PBEsol on rescaled r²SCAN geometries gives the V_O–Ar complex in iridium(IV) oxide (space group P42/mnm) (remark: not checked against measurements) a common logarithm of the vacancy content per matrix atom that puts half of the Ar in Ar–vacancy complexes at 100 °C of -50.2, a common logarithm of the vacancy content per matrix atom that puts half of the Ar in Ar–vacancy complexes at 400 °C of -28.2 and a common logarithm of the vacancy content per matrix atom that puts half of the Ar in Ar–vacancy complexes at 800 °C of -18.0.
RPBE on rescaled r²SCAN geometries gives the V_Mo–Ar complex in Mo3Al (space group Pm-3n) (remark: not checked against measurements) a common logarithm of the vacancy content per matrix atom that puts half of the Ar in Ar–vacancy complexes at 100 °C of -86.4, a common logarithm of the vacancy content per matrix atom that puts half of the Ar in Ar–vacancy complexes at 400 °C of -48.4 and a common logarithm of the vacancy content per matrix atom that puts half of the Ar in Ar–vacancy complexes at 800 °C of -30.8.